DD-r2SCAN predicts that the N_{O}–F_{O} center in rhombohedral perovskite LaAlO3 (most favourable atomic arrangement for each defect charge) (remark: rough, as the host's stress is far from linear; the supercell may bias an open shell's anisotropy; not checked against measurements) has a slope of the formation energy with tensile biaxial strain in the (001) plane (charge +1, Fermi level at the valence band top) of -74 meV/%, a slope of the formation energy with tensile strain under uniaxial stress along [100] (charge +1, Fermi level at the valence band top, minimum over orientations) of -50 meV/% and a slope of the formation energy with tensile strain under uniaxial stress along [100] (charge +1, Fermi level at the valence band top, maximum over orientations) of 6 meV/%. DFT-r2SCAN predicts that the Vac_{O}–W_{Hf} center in ordered Hf0.5Zr0.5O2 (Pc, #7) (chemically ordered alloy, most stable configuration at every charge state) (remark: the supercell may bias an open shell's anisotropy; not checked against measurements) has a slope of the formation energy with tensile biaxial strain in the (001) plane (charge +3, Fermi level at the valence band top) of -38 meV/% and a slope of the formation energy with tensile strain under uniaxial stress along [100] (charge +3, Fermi level at the valence band top) of -69 meV/%. DFT-r2SCAN gives the N_{O}–Hf_{La} center in hexagonal La2O3 (most favourable atomic arrangement for each defect charge) (remark: the supercell may bias an open shell's anisotropy; not checked against measurements) a slope of the formation energy with tensile biaxial strain in the (001) plane (charge +3, Fermi level at the valence band top) of 61 meV/%, a slope of the formation energy with tensile strain under uniaxial stress along [100] (charge +3, Fermi level at the valence band top, minimum over orientations) of -7 meV/% and a slope of the formation energy with tensile strain under uniaxial stress along [100] (charge +3, Fermi level at the valence band top, maximum over orientations) of 30 meV/%. DD-r2SCAN gives Al on Si's site next to Mg on Si's site in beta-Si3N4 (P63/m) (in its lowest form at each charge) (remark: the pair may not be bound; the supercell may bias an open shell's anisotropy; not checked against measurements) a slope of the formation energy with tensile biaxial strain in the (001) plane (charge -2, Fermi level at the valence band top) of -355 meV/%, a slope of the formation energy with tensile strain under uniaxial stress along [100] (charge -2, Fermi level at the valence band top, minimum over orientations) of -159 meV/% and a slope of the formation energy with tensile strain under uniaxial stress along [100] (charge -2, Fermi level at the valence band top, maximum over orientations) of -49 meV/%. HSEsol gives La on Hf's site next to Y on Hf's site in HfSiO4 (I41/amd) (in its lowest form at each charge) (remark: the supercell may bias an open shell's anisotropy; not checked against measurements) a slope of the formation energy with tensile biaxial strain in the (001) plane (charge 0) of -439 meV/%, a slope of the formation energy with tensile strain under uniaxial stress along [100] (charge 0, minimum over orientations) of -210 meV/% and a slope of the formation energy with tensile strain under uniaxial stress along [100] (charge 0, maximum over orientations) of -205 meV/%. DFT-r2SCAN gives the Sc_{Hf}–Nb_{Hf} center in m-HfO2 (most favourable atomic arrangement for each defect charge) (remark: the supercell may bias an open shell's anisotropy; not checked against measurements) a slope of the formation energy with tensile biaxial strain in the (001) plane (charge -1, Fermi level at the valence band top) of 4 meV/% and a slope of the formation energy with tensile strain under uniaxial stress along [100] (charge -1, Fermi level at the valence band top) of -36 meV/%. DFT-r2SCAN predicts that the N_{O}–Ge_{Al} center in sapphire (Al2O3) (most favourable atomic arrangement for each defect charge) (remark: the supercell may bias an open shell's anisotropy; not checked against measurements) has a slope of the formation energy with tensile biaxial strain in the (001) plane (charge +1, Fermi level at the valence band top) of -32 meV/%, a slope of the formation energy with tensile strain under uniaxial stress along [100] (charge +1, Fermi level at the valence band top, minimum over orientations) of -31 meV/% and a slope of the formation energy with tensile strain under uniaxial stress along [100] (charge +1, Fermi level at the valence band top, maximum over orientations) of -1 meV/%. DFT-r2SCAN gives N on O's site next to Na on Mg's site in MgO (Fm-3m) (in its lowest form at each charge) (remark: the supercell may bias an open shell's anisotropy; not checked against measurements) a slope of the formation energy with tensile biaxial strain in the (001) plane (charge -1, Fermi level at the valence band top, minimum over orientations) of -126 meV/%, a slope of the formation energy with tensile biaxial strain in the (001) plane (charge -1, Fermi level at the valence band top, maximum over orientations) of -116 meV/%, a slope of the formation energy with tensile strain under uniaxial stress along [110] (charge -1, Fermi level at the valence band top, minimum over orientations) of -60 meV/% and a slope of the formation energy with tensile strain under uniaxial stress along [110] (charge -1, Fermi level at the valence band top, maximum over orientations) of -55 meV/%. DFT-HSE06 gives N on O's site next to Ta on Zr's site in monoclinic ZrO2 (P21/c) (in its lowest form at each charge) (remark: the supercell may bias an open shell's anisotropy; not checked against measurements) a slope of the formation energy with tensile biaxial strain in the (001) plane (charge -1, Fermi level at the valence band top) of -4 meV/% and a slope of the formation energy with tensile strain under uniaxial stress along [100] (charge -1, Fermi level at the valence band top) of -32 meV/%. DFT-HSE06 predicts that the Mg_{Si}–C_{O} center in α-quartz SiO2 (most favourable atomic arrangement for each defect charge) (remark: the supercell may bias an open shell's anisotropy; depends on the cell's size; not checked against measurements) has a slope of the formation energy with tensile biaxial strain in the (001) plane (charge -1, Fermi level at the valence band top) of 86 meV/%, a slope of the formation energy with tensile strain under uniaxial stress along [100] (charge -1, Fermi level at the valence band top, minimum over orientations) of -66 meV/% and a slope of the formation energy with tensile strain under uniaxial stress along [100] (charge -1, Fermi level at the valence band top, maximum over orientations) of 139 meV/%. HSEsol predicts that Al on Ge's site next to interstitial H in α-quartz GeO2 (P3121) (in its lowest form at each charge) (remark: the supercell may bias an open shell's anisotropy; not checked against measurements) has a slope of the formation energy with tensile biaxial strain in the (001) plane (charge +1, Fermi level at the valence band top) of 10 meV/%, a slope of the formation energy with tensile strain under uniaxial stress along [100] (charge +1, Fermi level at the valence band top, minimum over orientations) of -19 meV/% and a slope of the formation energy with tensile strain under uniaxial stress along [100] (charge +1, Fermi level at the valence band top, maximum over orientations) of 15 meV/%.